Calculated properties

AlGa2InP4 (space group Amm2, no. 38) | DFT (PBEsol) | calculated band gap 1.1 eV
AlSbFe2O6 (space group R3) | DFT (PBEsol) (remark: doubtful: the gap is so narrow that the bands may be crossed or inverted) | calculated band gap 0.1 eV
Cd3SSe2 (space group Imm2, no. 44) | DFT (PBEsol) | calculated band gap 0.6 eV
Ni2MgO4 (space group Fddd, no. 70) | DFT (PBE) (remark: not the ground state) | calculated band gap 0.0 eV